First-principles data

| compound | space group | case | method | remark | N(E) within ~0.4 eV of EF [states/eV per atom] |
|---|---|---|---|---|---|
| Co₄PdSe₈ | I-4m2 | neutral Co vacancy, cell size N_atoms = 26 | r2SCAN+rVV10 | - | 0.521 |
| RuWO₅ | Pmma | substitutional N impurity at the O site (next to 2 Ru), site fraction 1/20 | HSE06 | doubtful: the average over energy may be far from the value at the Fermi level itself, and can even change the other way | 0.132 |